DFT results

Task: estimate the PW91 result for Cs2CdHgCl6 (Fm-3m) (remark: doubtful: it includes the strain energy of another functional's geometry).
Answer: energy of mixing ΔE_mix (reference states: CsCdCl3 and CsHgCl3, both in space group Pm-3m) 3.780 meV/atom